DFT results

orthorhombic BaPbZr2O6 (Pmm2) / PBEsol / unit-cell edge length a 4.171 Å / b-axis lattice constant 8.333 Å / unit cell dimension c 4.203 Å / ρ 7.081 g/cc / average nearest-neighbor distance 2.184 Å
tetragonal PbSi2Ge3 (I-4m2) / MACE-MPA-0 (machine-learned potential) (remark: without LO-TO splitting) / highest-frequency Γ mode without LO–TO splitting 301 cm⁻¹